| formula | space group | system | method | result | measured |
|---|---|---|---|---|---|
| TiVAs2 | P21/m | - | DFT (PBEsol) | shear modulus 66 GPa; Young's modulus 170 GPa | - |
| MgTaN2 | Ama2 | - | r2SCAN meta-GGA | volume 10.2 Å³ per atom | - |
| F₂Pb | I4₁/amd | - | r2SCAN meta-GGA | density 5.79 g/cm³; energy above competing phases 116 meV/atom; cohesive energy 3.97 eV/atom | F2Pb (phase not stated): density = 8.24 g/cm³ (293 K, one of two values), cohesive energy = 244.2 kcal/mol (experimental atomization energy per formula unit) |
| Bi₃In₃Li₂ | R3m | (10-14) face | r2SCAN meta-GGA | surface energy 0.34 J/m² | - |
| Mn3FeBe2B4 | Amm2 | - | r2SCAN meta-GGA | bulk modulus 285 GPa | - |
| AlO₂Pt₃ | R-3m | - | r2SCAN meta-GGA | density 14.34 g/cm³; energy above competing phases 169 meV/atom; cohesive energy 5.69 eV/atom; states at Fermi level 0.64 per eV per atom | - |
| Sc2V3Sb4 | P63/mmc | - | r²SCAN+rVV10 | formation energy -0.56 eV per atom | - |
| B₃HO₅ | P2₁ | - | a learned potential, on a structure that the potential relaxed and DFT didn't | volume by a learned potential, on a structure that it relaxed and DFT didn't 6.88 Å³ per atom; formation energy by a learned potential, on a structure that it relaxed and DFT didn't -2.397 eV per atom; energy above rivals by a learned potential, on a structure that it relaxed and DFT didn't 39 meV per atom | - |
| Hf4Fe7Co | P-3m1 | - | r2SCAN meta-GGA | bulk modulus 152 GPa | - |
| C₃₉Ti₂₄W₃₂ | R3m | - | r2SCAN meta-GGA | density 11.61 g/cm³; energy above competing phases 18 meV/atom; cohesive energy 7.55 eV/atom; states at Fermi level 0.31 per eV per atom | - |
| NZn₂ | R-3m | - | r2SCAN meta-GGA | volume 12.7 Å³ per atom | - |
| MgSi₅ | P31m | - | r2SCAN meta-GGA | volume 19.9 Å³ per atom | - |